DFT results

Formula	Symmetry	System	Theory	Remark	Heat of formation [eV atom⁻¹]
Hg2Zn3Te5	Cm	-	PBEsol	-	-0.29
RhPtNi₂	I4̄m2, no. 119	-	optB88-vdW	doubtful: it includes the strain energy of another functional's geometry	-0.01
TbNiAl₂	Cmcm, no. 63	-	PET-OMat-S (machine-learned potential)	-	-0.64
Ru₄FeIr₄	I4/mmm, no. 139	-	PET-OMat-S (machine-learned potential)	-	0.00
AgCu₈	R3̄, no. 148	-	BLYP	doubtful: it includes the strain energy of another functional's geometry	0.09
Nb₃TaC₃	Cmcm, no. 63	-	MS0	doubtful: it includes the strain energy of another functional's geometry	-0.48
Cm3CdO4	Pm-3m	-	PBEsol	not the ground state	-2.25
Lu₄ZrTi₃O₁₄	R3̄m, no. 166	-	r2SCAN	-	-3.67
In₂SnGeO₇	Cm, no. 8	-	r2SCAN	-	-1.80
WReS₃Se	Cm, no. 8	freestanding sheet, 1 ML	r2SCAN	doubtful: it includes the strain energy of another functional's geometry	-0.55
Cu₂Ga₆As₃PTe₄	Fmm2, no. 42	-	r2SCAN	-	-0.39
SrPdSb	P6₃/mmc, no. 194	-	HSE06	doubtful: it includes the strain energy of another functional's geometry	-1.05
Sc₃Au₃ZnSn₂	Amm2, no. 38	-	PBEsol	-	-0.71
Zr₄N₄AtI₃	Fmm2, no. 42	-	PET-MAD-S 1.6+D3(BJ) (machine-learned potential)	-	-1.75
silver thioaluminate (AgAlS₂)	Pna2₁, no. 33	-	r²SCAN+D4	-	-0.96
CdZn4S4Se	I-4m2	-	r²SCAN+D4	-	-0.95